Computed values

LAK on r2SCAN geometries predicts that a Ga atom (bonded to 5 O at 1.86 to 2.03 Å) in amorphous InGaZnO4 (cooled at 270 K/ps) (defect-free, quenched sample 4) (remark: such values missed their lab check; a learned potential made the glass; the sign means little, as η is near 1) has a ⁷¹Ga quadrupole coupling constant (C_Q) of 5.7 MHz.

HSE06 on r2SCAN geometries predicts that a Ga atom (with a share of the trapped electrons; neighbours O at 1.92, 1.94 and 1.97 Å; nearest metal Ga at 2.87 Å; 1.43 Å from the defect) at an O vacancy (charge 0; the missing O was bonded to 4 Ga; nearest metals Ga at 1.4 Å, Ga at 2.0 Å, Ga at 2.1 Å, Ga at 2.2 Å and Ga at 3.4 Å) in amorphous Ga$_{2}$O$_{3}$ (remark: such values missed their lab check; a learned potential made the glass) has a ⁷¹Ga quadrupole coupling constant (C_Q) of -28.0 MHz and an asymmetry η$_{Q}$ of the quadrupole coupling tensor of 0.53.